Computed values

DD-PBE0 on HSE06 geometries predicts that Fe_Si in silicon (Si) (charge +1, spin 3/2, about Cs symmetry) (remark: not fully relaxed; may be spin-contaminated; not a gapped ground state in this method; sensitive to the k-mesh) has a net spin on all the Fe atoms of 2.62 electrons and a net spin on all the Si atoms of 0.38 electrons.
r2SCAN on HSE06 geometries predicts that Fe on Ti's site in anatase TiO2 (I41/amd) (charge +1, spin 3/2, about D2d symmetry) (remark: a lower, rearranged state exists) has a net spin on all the Fe atoms of 2.54 electrons, a net spin on all the O atoms of 0.42 electrons and a net spin on all the Ti atoms of 0.04 electrons.